10H-SiC (P3m1) by r²SCAN+rVV10 -> ρ_calc 3.23 g/cm^3, energy relative to competing phases -321 meV per atom, atomization energy per atom 6.58 eV atom⁻¹; vs measured: SiC (alpha, wurtzite, P63mc): density 3.21 g/cm³ (300 K); SiC (zinc blende, F-43m): cohesive energy 1185 kJ/mol
ZnMgSe2 (Pmn21) by an optimally tuned hybrid (PBE-based) -> tuned amount of Fock exchange in the short range 41.6 %, second central moment of the Wannier function used in the tuning procedure 2.24 Å²
ReW2VZr2O16 (P-1) by r²SCAN+rVV10 -> B0 114 GPa
NdNiAl (P-62m) by r2SCAN -> average formation energy E_f for a vacancy set 1.18 eV
Al2Mg3Li2Te2Se5 (P-3m1) by r2SCAN -> ρ_calc 3.98 g/cm^3, energy relative to competing phases 151 meV per atom, atomization energy per atom 3.42 eV atom⁻¹
Al4Zn2Au3Pd3(1 0 0) slab (P4/mmm), slab: large by the study of adsorption in BEEF-vdW (on RPBE's structures) -> BEEF-vdW error estimate for E_ads(H) 0.11 eV, Bayesian error estimate for the CO adsorption energy (BEEF-vdW) 0.17 eV, σ_BEEF-vdW(ΔE_ads(H) − ΔE_ads(CO)) 0.08 eV
W3Hf2C5 (P63/mmc) by r2SCAN -> magnetic moment 0.00 μB/atom
MnFe (Pmma), (100) surface by r2SCAN -> surface energy 1.82 J/m²
Al2Ac(1 1 2) slab (I41/amd) by r2SCAN -> surface energy 0.93 J/m²
Al2GeO5(1 0 -1) slab (C2/c) by r2SCAN (remark: may be polar) -> surface energy 2.36 J/m²
Ag14Sb12O37 (R3) by r2SCAN -> ρ_calc 7.03 g/cm^3, energy relative to competing phases 39 meV per atom
Ba3Zr2S7 (P42/mnm) by r²SCAN+rVV10 -> B0 66 GPa
Cu5In2Al3O10 (C2/m) by r2SCAN -> volume 11.3 A^3/atom
WTaCN(0 0 1) slab (Pmm2) by r2SCAN -> surface energy 2.96 J/m²
InTlS2 (C2/c), carriers: holes by HSE06 -> smallest eigenvalue of the HSE06 hole effective mass tensor 0.22 mₑ, largest eigenvalue of the HSE06 hole effective mass tensor 0.78 mₑ, assured hole density-of-states effective mass (HSE06) 0.47 mₑ, valence band complexity factor Nv*K* from HSE06 1.2, assured Nv*K* for holes (HSE06) 1.2, min[E_VB1(k) − E_VB2(k)] for the top two valence bands near the VBM (HSE06) 0.56 eV
BiCe20O42 (P-3) by r2SCAN -> volume 13.4 A^3/atom